First-principles data

compound; case; theory; remark; ΔE vs. N(ads) [eV]
subsurface interstitial N under the Ni/Si-terminated NiSi(111) surface; axes b < a < c, the most weakly bound atom of an adsorbed layer of 10.4 N atoms/nm² (8 per cell), with the others left on the surface, most stable site 2.15 to 4.3 Å deep; RPBE on rescaled rev-vdW-DF2 geometries; the same calculation in rev-vdW-DF2 missed its lab check on pure metals; 1.58
N at a subsurface interstitial site of Si-terminated C54-TiSi2(111); axes a < b < c, the most weakly bound atom of an adsorbed layer of 4.4 N atoms/nm² (3 per cell), with the others left on the surface, most stable site 2.15 to 4.3 Å deep; rev-vdW-DF2; "this method missed its lab check on pure metals; the clean surface is partly reconstructed"; 1.79
subsurface N interstitial at the Si-terminated (112) surface of tetragonal MoSi2; weakest-bound N at 4.8 atoms/nm² (4/cell), most stable subsurface site at depth ≤ 2.15 Å, others still adsorbed; r²SCAN+rVV10 on rescaled rev-vdW-DF2 geometries; the same calculation in rev-vdW-DF2 missed its lab check on pure metals; 1.72
Mo(110) with subsurface interstitial N; weakest-bound N at 5.3 atoms/nm² (3/cell), most stable subsurface site at depth ≤ 2.15 Å, others still adsorbed; r²SCAN+rVV10 on rescaled rev-vdW-DF2 geometries; the same calculation in rev-vdW-DF2 missed its lab check on pure metals; 1.45
Ir(111) with subsurface interstitial N; 3 N adatoms per cell (5.2 nm⁻²), the most weakly bound one moved to its preferred site between 2.15 and 4.3 Å deep while the rest remain adsorbed; r²SCAN+rVV10 on rescaled rev-vdW-DF2 geometries; "the same calculation in rev-vdW-DF2 missed its lab check on pure metals; reference state: metastable, as a structure with two adatoms bonded lies lower"; 2.77
interstitial N atom in the subsurface layers of the Al/Sc-terminated Al3Sc(111) slab; weakest-bound N at 4.6 atoms/nm² (4/cell), most stable subsurface site at depth ≤ 2.15 Å, others still adsorbed; rev-vdW-DF2; this method missed its lab check on pure metals; 0.10
subsurface interstitial N under the Ru(0001) surface; the most weakly bound atom of an adsorbed layer of 10.5 N atoms/nm² (6 per cell), with the others left on the surface, most stable site up to 2.15 Å deep; RPBE on rescaled rev-vdW-DF2 geometries; "the same calculation in rev-vdW-DF2 missed its lab check on pure metals; reference state: metastable, as a structure with two adatoms bonded lies lower"; 0.56